Sb2TeSe2 [C2/m, No. 12], scheme: MBD-FI, parts: chains; HSE06+MBD-FI (on r2SCAN+rVV10's structures); HSE06+MBD-FI chain binding energy: 366 meV/Å